First-principles data

r²SCAN gives an extra H atom in amorphous Ni50Zr50 (mean over cells, at the highest saddle of the easiest endless path) (remark: a learned potential made the glass) a distance from H to the nearest host atom of 1.72 Å and a coordination number of H of 3.3.
r²SCAN gives an added hydrogen atom in amorphous Cu50Zr50 (lowest-energy site, averaged over cells) (remark: a learned potential made the glass) a distance from H to the nearest host atom of 2.03 Å and a coordination number of H of 4.